crystal	symmetry	method	result
RuSc2Ca	P4/mmm	DFT (PBEsol)	C44 23.55 GPa; ν (Hill average) 0.282; vL (polycrystal) 4.848 km/s; polycrystalline shear wave velocity 2.671 km/s; elastic Debye temperature θD 310.8 K
NbW2Pd3	P4/mmm	PET-OMat-S (machine-learned potential)	C44 130.3 GPa; ν (Hill average) 0.292; vL (polycrystal) 5.057 km/s; polycrystalline shear wave velocity 2.741 km/s; elastic Debye temperature θD 363.3 K
ZnBaSi	P-6m2	HSE12	C44 28.62 GPa; ν (Hill average) 0.199; vL (polycrystal) 4.456 km/s; polycrystalline shear wave velocity 2.731 km/s; elastic Debye temperature θD 299.3 K
MoW3	P4/mmm	PET-OMAD-S (machine-learned potential)	C44 112.8 GPa; ν (Hill average) 0.326; vL (polycrystal) 5.040 km/s; polycrystalline shear wave velocity 2.562 km/s; elastic Debye temperature θD 342.0 K
Mo2VNb	P4/mmm	PET-OMAD-S (machine-learned potential)	C44 41.42 GPa; ν (Hill average) 0.374; vL (polycrystal) 5.559 km/s; polycrystalline shear wave velocity 2.492 km/s; elastic Debye temperature θD 337.8 K
MnPbF6	R-3m	PET-OMat-S (machine-learned potential)	C44 19.06 GPa; ν (Hill average) 0.410; vL (polycrystal) 3.448 km/s; polycrystalline shear wave velocity 1.343 km/s; elastic Debye temperature θD 190.5 K
Bi2CoO6	P-31m	PET-OMat-S (machine-learned potential)	C44 37.48 GPa; ν (Hill average) 0.324; vL (polycrystal) 4.382 km/s; polycrystalline shear wave velocity 2.236 km/s; elastic Debye temperature θD 315.0 K
Na2RbAs	R-3m	BEEF-vdW	C44 6.80 GPa; ν (Hill average) 0.183; vL (polycrystal) 3.178 km/s; polycrystalline shear wave velocity 1.979 km/s; elastic Debye temperature θD 201.0 K
InScS2	P63/mmc	PET-OMAD-S (machine-learned potential)	C44 28.18 GPa; ν (Hill average) 0.256; vL (polycrystal) 4.642 km/s; polycrystalline shear wave velocity 2.658 km/s; elastic Debye temperature θD 316.4 K
Sn2Rh3Sr	P6mm	DFT (PBEsol)	C44 72.38 GPa; direction-averaged Drude plasma frequency 4.411 eV; intraband plasma frequency ωp (E ∥ ab) 2.606 eV; bare c-axis plasma frequency ωp,c 6.693 eV; orientationally averaged ρλ figure of merit 15.99 10⁻¹⁶ Ω m²; resistivity–mean free path product in the basal plane 34.66 10⁻¹⁶ Ω m²
Tl2FBr	R-3m	SevenNet-l3i5 (machine-learned potential)	C44 11.07 GPa; ν (Hill average) 0.358; vL (polycrystal) 1.975 km/s; polycrystalline shear wave velocity 0.928 km/s; elastic Debye temperature θD 100.8 K
MoW2TaP4	P3m1	PET-OMAD-S (machine-learned potential)	C44 184.4 GPa; ν (Hill average) 0.276; vL (polycrystal) 5.888 km/s; polycrystalline shear wave velocity 3.276 km/s; elastic Debye temperature θD 445.7 K
CuAuCa2	Fm-3m	HSE06 hybrid DFT	C44 19.00 GPa; ν (Hill average) 0.309; vL (polycrystal) 3.342 km/s; polycrystalline shear wave velocity 1.758 km/s; elastic Debye temperature θD 203.2 K
Nb4ZnSnC2	P-6m2	SevenNet-0 (machine-learned potential)	C44 39.68 GPa; ν (Hill average) 0.367; vL (polycrystal) 5.227 km/s; polycrystalline shear wave velocity 2.396 km/s; elastic Debye temperature θD 322.3 K
Ga3InP2Sb2	P-4m2	PET-OMAD-S (machine-learned potential)	C44 29.54 GPa; ν (Hill average) 0.316; Vickers hardness HV from an empirical formula 3.769 GPa; vL (polycrystal) 4.236 km/s; polycrystalline shear wave velocity 2.198 km/s; elastic Debye temperature θD 249.6 K
Ga3BN2P2	P-4m2	MACE-MPA-0 (machine-learned potential)	C44 66.68 GPa; ν (Hill average) 0.265; Vickers hardness HV from an empirical formula 7.812 GPa; vL (polycrystal) 5.899 km/s; polycrystalline shear wave velocity 3.334 km/s; elastic Debye temperature θD 460.0 K
Al3AsSb2	P-3m1	PET-MAD-S 1.6 (machine-learned potential)	C44 43.08 GPa; ν (Hill average) 0.304; vL (polycrystal) 4.745 km/s; polycrystalline shear wave velocity 2.518 km/s; elastic Debye temperature θD 300.3 K
MgLi2GeTe4	I-4	PET-MAD-S 1.6 (machine-learned potential)	C44 15.48 GPa; ν (Hill average) 0.314; vL (polycrystal) 3.129 km/s; polycrystalline shear wave velocity 1.631 km/s; elastic Debye temperature θD 172.5 K
TiTaSi2As2	P4mm	PET-OMAD-S (machine-learned potential)	C44 94.66 GPa; ν (Hill average) 0.228; vL (polycrystal) 5.917 km/s; polycrystalline shear wave velocity 3.513 km/s; elastic Debye temperature θD 463.7 K
Al3NiCuIrZr3	P-6	PET-OMat-S (machine-learned potential)	C44 89.31 GPa; ν (Hill average) 0.317; vL (polycrystal) 5.263 km/s; polycrystalline shear wave velocity 2.724 km/s; elastic Debye temperature θD 354.4 K
Zn4AgIrSi2	P-6m2	PET-OMAD-S (machine-learned potential)	C44 18.88 GPa; ν (Hill average) 0.396; vL (polycrystal) 4.350 km/s; polycrystalline shear wave velocity 1.804 km/s; elastic Debye temperature θD 245.5 K
GaIn4As5	I-4	DFT (PBEsol)	C44 38.26 GPa; ν (Hill average) 0.286; Vickers hardness HV from an empirical formula 4.372 GPa; vL (polycrystal) 4.167 km/s; polycrystalline shear wave velocity 2.282 km/s; elastic Debye temperature θD 252.6 K
TiAu2	P4/nmm	PET-MAD-S 1.6 (machine-learned potential)	C44 62.78 GPa; ν (Hill average) 0.362
SnInTe3	P-31m	HSE06+D3(BJ)	C44 7.38 GPa; maximum phonon frequency at Γ (simulation cell) 217.7 cm⁻¹; ν (Hill average) 0.318
Cd8S6SeTe	R3m	PET-OMat-S (machine-learned potential)	C44 14.46 GPa; ν (Hill average) 0.348; vL (polycrystal) 3.807 km/s; polycrystalline shear wave velocity 1.838 km/s; elastic Debye temperature θD 203.2 K
Cd5SSe3Te	I4mm	PET-OMAD-S (machine-learned potential)	C44 20.73 GPa; ν (Hill average) 0.332; vL (polycrystal) 3.617 km/s; polycrystalline shear wave velocity 1.816 km/s; elastic Debye temperature θD 213.4 K
BiHgSrK	F-43m	DFT (PBEsol)	C44 19.63 GPa; ν (Hill average) 0.218; vL (polycrystal) 2.729 km/s; polycrystalline shear wave velocity 1.638 km/s; elastic Debye temperature θD 168.2 K
AuPt2La	P4/mmm	PET-OMAD-S (machine-learned potential)	C44 31.18 GPa; ν (Hill average) 0.410; vL (polycrystal) 3.330 km/s; polycrystalline shear wave velocity 1.303 km/s; elastic Debye temperature θD 164.0 K
SnZn2S4	I-4	SevenNet-l3i5+D3(BJ) (machine-learned potential)	C44 32.27 GPa; ν (Hill average) 0.288; vL (polycrystal) 4.285 km/s; polycrystalline shear wave velocity 2.340 km/s; elastic Debye temperature θD 277.9 K
Ca2MgS3	P-3m1	PET-OMAD-S (machine-learned potential)	C44 45.73 GPa; ν (Hill average) 0.237; vL (polycrystal) 6.621 km/s; polycrystalline shear wave velocity 3.886 km/s; elastic Debye temperature θD 468.0 K
BiAlCdS	R3m	DFT-LDA	C44 17.76 GPa; ν (Hill average) 0.327; vL (polycrystal) 3.719 km/s; polycrystalline shear wave velocity 1.885 km/s; elastic Debye temperature θD 209.3 K
BeCsAs	P-6m2	MACE-MPA-0 (machine-learned potential)	C44 21.26 GPa; ν (Hill average) 0.208; vL (polycrystal) 4.253 km/s; polycrystalline shear wave velocity 2.582 km/s; elastic Debye temperature θD 283.0 K